First-principles data

[PET-MAD-S 1.6 (machine-learned potential)] orthorhombic Ca1 Cd3 O4 (Cmmm, no. 65), (001) plane strained biaxially by +0.5%: energy difference ΔE with respect to the unstrained lattice = 0.468 meV atom⁻¹, mean in-plane stress (negative in compression) = 1.099 GPa
[PET-OMAD-S (machine-learned potential)] Ti4ZnRh (P4/nmm), +1.5% uniaxial strain along [110], other dimensions held: energy difference ΔE with respect to the unstrained lattice = 2.071 meV atom⁻¹, uniaxial stress σ (positive in tension) = 2.891 GPa
[EAM (force field)] hexagonal Al1 Au2 Zr1 (P63/mmc, no. 194), (0001) plane strained biaxially by -2.4%: energy difference ΔE with respect to the unstrained lattice = 9.154 meV atom⁻¹, mean in-plane stress (negative in compression) = -3.048 GPa
[DFT-PBEsol] monoclinic Al2 S1 Se2 (Cc, no. 9), -0.5% [001] uniaxial strain: energy difference ΔE with respect to the unstrained lattice = 0.143 meV atom⁻¹, uniaxial stress σ (positive in tension) = -0.334 GPa
[rev-vdW-DF2] rhombohedral As8 Te3 (R-3m, no. 166), (0001)-plane biaxial strain: -4.5%, cell clamped out of plane (remark: doubtful: two programs disagree under rev-vdW-DF2): energy difference ΔE with respect to the unstrained lattice = 45.81 meV atom⁻¹
[MEAM (force field)] tetragonal Co3 Cr1 (I4/mmm, no. 139), (001) plane strained biaxially by -1%: energy difference ΔE with respect to the unstrained lattice = 1.544 meV atom⁻¹, mean in-plane stress (negative in compression) = -2.247 GPa
[PET-MAD-S 1.6 (machine-learned potential)] orthorhombic O6 Te1 W1 (Cmmm, no. 65), (100) plane strained biaxially by +1.6%: energy difference ΔE with respect to the unstrained lattice = 10.49 meV atom⁻¹, mean in-plane stress (negative in compression) = 6.994 GPa
[rigid-ion Morse (force field)] cubic Ba1 O6 Sr1 Ti1 Zr1 (F-43m, no. 216), +4.5% [001] uniaxial strain: energy difference ΔE with respect to the unstrained lattice = 14.31 meV atom⁻¹, uniaxial stress σ (positive in tension) = 7.050 GPa
[DFT-PBEsol] orthorhombic Mo1 Ta3 W2 (Cmmm, no. 65), (100) plane strained biaxially by +0.5% (remark: doubtful): energy difference ΔE with respect to the unstrained lattice = 0.800 meV atom⁻¹
[DFT-PBEsol] SrLu2HfO6 (R-3), +2% biaxial strain in the (0001) plane, other dimensions held: energy difference ΔE with respect to the unstrained lattice = 11.51 meV atom⁻¹, mean in-plane stress (negative in compression) = 6.362 GPa
[TM] trigonal Cl6 Mg2 Pb1 (P-31m, no. 162), (0001) plane strained biaxially by -1.5%: energy difference ΔE with respect to the unstrained lattice = 2.328 meV atom⁻¹, mean in-plane stress (negative in compression) = -0.958 GPa
[DFT-PBEsol] orthorhombic Ag1 Au1 In4 Yb2 (Amm2, no. 38), +3% [010] uniaxial strain: energy difference ΔE with respect to the unstrained lattice = 4.440 meV atom⁻¹, uniaxial stress σ (positive in tension) = 2.201 GPa
[r2SCAN+D4] 36H-SiC (P3m1, no. 156), +3% [0001] uniaxial strain: energy difference ΔE with respect to the unstrained lattice = 15.79 meV atom⁻¹, uniaxial stress σ (positive in tension) = 16.10 GPa
[DFT-r2SCAN] rhombohedral Al2 As2 In3 Sb3 (R3m, no. 160), (0001) plane strained biaxially by -3%: energy difference ΔE with respect to the unstrained lattice = 19.41 meV atom⁻¹, mean in-plane stress (negative in compression) = -3.556 GPa
[DFT-PBEsol] tetragonal Ca1 H6 Ir1 Na1 (P4/nmm, no. 129), (001) plane strained biaxially by +1.6%: energy difference ΔE with respect to the unstrained lattice = 1.450 meV atom⁻¹, mean in-plane stress (negative in compression) = 1.437 GPa
[SevenNet-l3i5 (machine-learned potential)] tetragonal B5 C1 Sm1 (P4mm, no. 99), (001) plane strained biaxially by +0.5%: energy difference ΔE with respect to the unstrained lattice = 0.532 meV atom⁻¹, mean in-plane stress (negative in compression) = 1.742 GPa
[PET-OMat-S (machine-learned potential)] hexagonal Hf2 S1 (P63/mmc, no. 194), [0001]–[11-20] shear strain: +1.5%: energy difference ΔE with respect to the unstrained lattice = 1.335 meV atom⁻¹, shearing stress (τ) = 1.416 GPa
[DFT-PBEsol] wurtzite InSb, -1.2% [0001] uniaxial strain: energy difference ΔE with respect to the unstrained lattice = 1.195 meV atom⁻¹, uniaxial stress σ (positive in tension) = -0.915 GPa
[DFT-HSE06] rhombohedral Ge12 Si1 Sn3 (R3m, no. 160), (0001) plane strained biaxially by +0.8%: energy difference ΔE with respect to the unstrained lattice = 1.636 meV atom⁻¹, mean in-plane stress (negative in compression) = 1.255 GPa
[PET-OMat-S (machine-learned potential)] tetragonal Cu6 Fe2 S8 Sn1 (P-4m2, no. 115), (001)-plane biaxial strain: +3%, cell clamped out of plane (remark: not the ground state): energy difference ΔE with respect to the unstrained lattice = 13.63 meV atom⁻¹, mean in-plane stress (negative in compression) = 3.701 GPa
[DFT-PBEsol] AuCuO (P21/m), +1% biaxial strain in the (100) plane: energy difference ΔE with respect to the unstrained lattice = 0.348 meV atom⁻¹, mean in-plane stress (negative in compression) = 0.408 GPa
[PET-OMat-S (machine-learned potential)] tetragonal In1 O4 Sn1 (I-4m2, no. 119), (110) plane strained biaxially by -3.6%: energy difference ΔE with respect to the unstrained lattice = 11.22 meV atom⁻¹, mean in-plane stress (negative in compression) = -3.191 GPa
[DFT-r2SCAN] rhombohedral O12 W1 Y6 (R-3, no. 148), +2% [0001] uniaxial strain: energy difference ΔE with respect to the unstrained lattice = 3.397 meV atom⁻¹, uniaxial stress σ (positive in tension) = 4.114 GPa
[DFT-r2SCAN] Rb2HgF6 (Fm-3m), +1.6% uniaxial strain along [001]: energy difference ΔE with respect to the unstrained lattice = -0.125 meV atom⁻¹, uniaxial stress σ (positive in tension) = -0.064 GPa
[DFT-r2SCAN] tetragonal Cu1 O4 Rb1 W1 (I-4, no. 82), (001)-plane biaxial strain: +3%, cell clamped out of plane: energy difference ΔE with respect to the unstrained lattice = 4.968 meV atom⁻¹, mean in-plane stress (negative in compression) = 1.536 GPa
[DFT-HSE06] rhombohedral In3 Rh4 Sc1 (R-3m, no. 166), [1-100]–[0001] shear strain: +2.25%: energy difference ΔE with respect to the unstrained lattice = 1.826 meV atom⁻¹, shearing stress (τ) = 1.609 GPa
[DFT-PBEsol] cubic Ir1 Sb1 Te1 (P213, no. 198), (111) plane strained biaxially by +2% (remark: doubtful: two programs disagree under PBEsol): energy difference ΔE with respect to the unstrained lattice = 13.14 meV atom⁻¹
[BEEF-vdW] In2AsP (P4/mmm), +1.5% shear strain between [001] and [110] (remark: doubtful: the k-mesh, or the interpolation on it, may be too coarse): energy difference ΔE with respect to the unstrained lattice = 0.205 meV atom⁻¹, shearing stress (τ) = 0.245 GPa
[PET-MAD-S 1.6+D3(BJ) (machine-learned potential)] monoclinic Al1 Ga1 In1 Te3 (Cm, no. 8), (001) plane strained biaxially by +0.8%: energy difference ΔE with respect to the unstrained lattice = 0.749 meV atom⁻¹, mean in-plane stress (negative in compression) = 0.463 GPa
[PET-OMat-S (machine-learned potential)] rhombohedral Cl6 In2 K1 Ti1 (R3, no. 146), under uniaxial strain of -3% in the [1-100] direction, other dimensions fixed: energy difference ΔE with respect to the unstrained lattice = 2.150 meV atom⁻¹, uniaxial stress σ (positive in tension) = -0.751 GPa
[GFN1-xTB (tight binding)] monoclinic Al7 As6 Ga1 P2 (Pm, no. 6), (100) plane strained biaxially by +1%: energy difference ΔE with respect to the unstrained lattice = 1.376 meV atom⁻¹, mean in-plane stress (negative in compression) = 1.010 GPa
[r2SCAN+D3(BJ)] C10H10O2S2 (C2/c), -1.5% biaxial strain in the (010) plane: energy difference ΔE with respect to the unstrained lattice = 0.529 meV atom⁻¹, mean in-plane stress (negative in compression) = -0.577 GPa